First-principles data

formula	space group	functional	result
cubic UIr2	Fd-3m, #227	r2SCAN	mean Bader basin volume (U) 18.3 Å³; mean Bader basin volume (Ir) 17.5 Å³
tetragonal Ti3Fe2Ag	P4/mmm, #123	r2SCAN	interband ε2 (3 eV) 18; interband ε2 (5 eV) 8.6
aragonite (calcium carbonate)	-	r2SCAN	nearest neighbours (C–O) 1.28 Å; nearest neighbours (Ca–O) 2.40 Å
Sr3NiIn3	C2/m	r2SCAN	nearest neighbours (Ni–In) 2.61 Å; nearest neighbours (In–In) 3.10 Å; nearest neighbours (Sr–Ni) 3.32 Å; nearest neighbours (Sr–In) 3.37 Å
wolframite-type MnReO4	P2/c, #13	HSE06	sizes of the largest moments within atomic spheres (Mn) 4.12 μB; sizes of the largest moments within atomic spheres (Re) 0.36 μB
tetragonal MgCuAg	P4/nmm, #129	r2SCAN	electrons per atom (filled shells, Cu 3d) 9.8; band centre from the Fermi level (filled shells, Cu 3d) -3.05 eV; electrons per atom (filled shells, Ag 4d) 9.9; band centre from the Fermi level (filled shells, Ag 4d) -5.09 eV
monoclinic La2WO6	P2/c, #13	r2SCAN	electron density of states mass 8.3 m_e; effective density of conduction states at 300 K 6e+20 per cm³; distance to the next conduction band 0.00 eV; hole mass 5.2 m_e; hole density of states mass 6.5 m_e; effective density of valence states at 300 K 4.2e+20 per cm³
Sr4SbS2	Cmcm	HSE06	calculated band gap 0.65 eV